Computed values

| compound | space group | theory | electrical resistivity at 300 K [μΩ cm] | measured |
|---|---|---|---|---|
| FeB-type zirconium monogermanide | - | r²SCAN | 26.8 | resistivity = 61.8 μΩ cm (298 K) |
| Ta3Pd | Cmmm | r²SCAN | 24.6 | - |